DFT results

reduced-density amorphous InGaZnO4 (ρ = 5.53 g cm⁻³), In atom (bonded to 5 O; to 6 O without the defect; 2.43 Å from the defect) at an O vacancy (charge +2; the missing O was bonded to 3 In and 1 Ga; nearest metals Ga at 2.1 Å, In at 2.4 Å, In at 2.4 Å, In at 2.6 Å and In at 3.1 Å)
functional: LAK on r²SCAN geometries
remark: such values missed their lab check, which had only other elements; a learned potential made the glass
quadrupole coupling C_Q of ¹¹⁵In: 218 MHz